Simulation summary

With r2SCAN on HSE06 geometries, we obtain for Al on In's site next to Mo on In's site in bixbyite In2O3 [Ia-3] (charge +2, spin 1/2, on the In site with 6 O at a mean 2.18 Å and the In site with 6 O at a mean 2.19 Å, about C1 symmetry, nucleus: In with 6 O at 2.12 to 2.38 Å, 3.35 Å from the atom with the most spin) (remark: rough, as it's sensitive to the k-mesh; the isotropic part lacks core polarization) an indium-115 isotropic HFC constant of 43.8 MHz and a ¹¹⁵In dipolar hyperfine coupling T (A∥ = A_iso + 2T) of 0.46 MHz.